| Crystal | Case | Theory | Remark | Result |
|---|---|---|---|---|
| aminated monoclinic HfO2(001), with 3.8 bridging NH2 and 3.8 bridging OH per nm² | surface O atom (bonded to 2 Hf, and to Hf of the adsorbate; accepting an H bond from O; 0.3 Å below the adsorbate-free surface's top heavy atom) beside intact adsorbed Hf(NMe2)4, coverage 0.95 per nm² | r²SCAN ΔSCF on r²SCAN+rVV10 geometries | its lab check passed, but had no case like this; the surface is metastable, as it has a lower form; at best metastable, as a reacted form is lower | O 1s binding energy (referenced to the vacuum level of the adsorbate-free surface, calibrated to one measured line) 534.77 eV; ΔBE(O 1s) vs. the substrate peak 0.06 eV; initial-state term of ΔEB(O 1s) relative to the substrate line 0.02 eV; final-state contribution to the O 1s core-level shift relative to the substrate peak 0.04 eV |
| hydroxylated α-Al2O3(1-102), with 4.1 terminal OH and 4.1 bridging OH per nm² | surface O atom (bonded to 2 H and Al; donating an H bond to F, donating an H bond to O; 0.1 Å above the adsorbate-free surface's top heavy atom) beside reacted HF (split into F (on Al) and H (on O)), coverage 0.82 per nm² | HSE06 ΔSCF on r²SCAN+rVV10 geometries | its lab check passed, but had no case like this; other products may be lower | O 1s binding energy (referenced to the vacuum level of the adsorbate-free surface, calibrated to one measured line) 538.45 eV; ΔBE(O 1s) vs. the substrate peak 2.69 eV |
| wurtzite ZnO(101̄0) fluorinated to 11.9 F/nm² | surface O atom (bonded to 2 Zn, and to Al of the adsorbate; 1.5 Å below the adsorbate-free surface's top heavy atom) beside reacted AlMe2Cl (split into C2H6Al (on F, O and Zn) and Cl (on Zn)), at a coverage of 0.75/nm² | HSE06 ΔSCF on r²SCAN+rVV10 geometries | its lab check passed, but had no case like this; the surface is metastable, as it has a lower form; other products may be lower | O 1s binding energy (referenced to the vacuum level of the adsorbate-free surface, calibrated to one measured line) 537.37 eV; ΔBE(O 1s) vs. the substrate peak 0.13 eV |
| hydroxylated monoclinic ZrO₂(1̄11) surface (4.5 bridging OH/nm²) | surface O atom (bonded to H and Zr; accepting an H bond from O; 0.4 Å above the adsorbate-free surface's top heavy atom) beside intact adsorbed MeSO3H, at a coverage of 0.75/nm² | PBEsol ΔSCF on r²SCAN+rVV10 geometries | its lab check passed, but had no case like this; at best metastable, as a reacted form is lower; a bond of the surface opens | O 1s binding energy (referenced to the vacuum level of the adsorbate-free surface, calibrated to one measured line) 535.46 eV; ΔBE(O 1s) vs. the substrate peak 0.63 eV |
| SiO₂(101) (α-cristobalite, single SiOH: 4.9 nm⁻²) | O atom (in C6H15O6Si; bonded to 2 O) of the adsorbed product of the step O-Si(OEt)3* + O3 → O-Si(OEt)2(OCHMe-OOOH)* (earlier: Si(OEt)4 binds at O-H and loses OEt as EtOH), at a coverage of 0.61/nm² | r²SCAN ΔSCF on r²SCAN+rVV10 geometries | its lab check passed, but had no case like this; the product may have lower forms; less sure, as electrons probably drifted into a level that the hole pulls down | O 1s binding energy (referenced to the vacuum level of the adsorbate-free surface, calibrated to one measured line) 540.98 eV; ΔBE(O 1s) vs. the substrate peak 3.01 eV; final-state contribution to the O 1s core-level shift relative to the substrate peak -0.34 eV |
| hydroxylated anatase TiO₂(001) slab with 4.7 terminally bound OH per nm² of surface | surface O atom (bonded to 2 H and Ti; donating an H bond to Br, donating an H bond to O; 0.1 Å above the adsorbate-free surface's top heavy atom) beside reacted HBr (split into Br (with no bond to the surface) and H (on O)), at a coverage of 0.78/nm² | PBEsol ΔSCF on r²SCAN+rVV10 geometries | its lab check passed, but had no case like this; the real surface's full reconstruction is left out; other products may be lower | O 1s binding energy (referenced to the vacuum level of the adsorbate-free surface, calibrated to one measured line) 537.41 eV; ΔBE(O 1s) vs. the substrate peak 1.73 eV |